Calculated properties

Cadmium on the silicon site in Pt₂Si (space group I4/mmm) (substituted fraction x = 1/8) was studied in DFT (r2SCAN) (remark: doubtful: the cell's symmetry or starting geometry may have kept it from a lower structure), where its a equals 4.065 Å, its unit cell dimension c equals 5.742 Å and its relative variation of the volume per atom equals 2.356 %.

Within DFT (r2SCAN), RuIr2NiAl4 (space group P4mm) is found to have an a of 2.981 Å and a unit cell dimension c of 11.67 Å.